Computed values

formula & space group & system & theory & interatomic distance of the most elongated Ag-Sn neighbor pair at 10.5% applied shear strain [Å] & interatomic distance of the most elongated Ag-Sn neighbor pair at 12.2% applied shear strain [Å] & interatomic distance of the most elongated Ag-Sn neighbor pair at 14% applied shear strain [Å] \\
\hline
orthorhombic Ag3Sn & Pmmn & D0ₐ-type (b < c < a), shear on the (010) plane in the [001] direction, all other stresses relaxed to zero & r2SCAN & 3.244 & 3.306 & 3.381 \\